DFT results

We ran HSE06 on a neutral O vacancy (next to 1 Zr) in Pb2ZrTiO6 (P4mm) (30-atom cell) and found that its theoretical largest eigenvalue gap in the neighborhood of the Fermi level is 1.659 eV and its theoretical energy separation between the highest filled and lowest empty states is 1.627 eV.

We ran optB88-vdW on ordered W₀.₅Mo₀.₅Te₂ (P-6m2) and found that its theoretical largest eigenvalue gap in the neighborhood of the Fermi level is 0.757 eV and its theoretical energy separation between the highest filled and lowest empty states is 0.757 eV.

When a neutral vacancy on the oxygen sublattice (next to 2 Mg and 2 Zn) in ordered Mg₀.₅Zn₀.₅O (Ima2) (32-atom cell) is calculated with PBEsol, the theoretical largest eigenvalue gap in the neighborhood of the Fermi level is 1.456 eV and the theoretical energy separation between the highest filled and lowest empty states is 1.456 eV. Experiment gives Mg0.5Zn0.5O (alloy) a band gap of 4.5 eV (film, metastable solid solution).

When SnSi₁₁ (Cm) is calculated with r²SCAN, the theoretical largest eigenvalue gap in the neighborhood of the Fermi level is 0.414 eV and the theoretical energy separation between the highest filled and lowest empty states is 0.414 eV.